Computed values

crystal & symmetry & case & functional & remark & migration barrier in the basal plane [eV] & activation energy for diffusion in the basal plane (formation + migration), stoichiometric crystal at 300 °C [eV] & migration energy in the basal plane, referenced to the lowest-energy metastable state on the migration path [eV] & migration energy E$_{m}$ (∥ c) [eV] & defect formation energy plus migration barrier along the c axis, stoichiometric crystal at 300 °C [eV] & activation energy for c-axis migration, measured from the lowest-lying metastable configuration on the path [eV] \\
\hline
Ta$_{2}$Si & I4/mcm, #140 & interstitial Ta (Ta$_{\mathrm{i}}$) & DFT (r2SCAN) & this method missed its lab check on diffusion in compounds; its lowest form is Ta on Si's site plus Si interstitial & 1.47 & 8.99 & 0.81 & 1.42 & 8.94 & 0.76 \\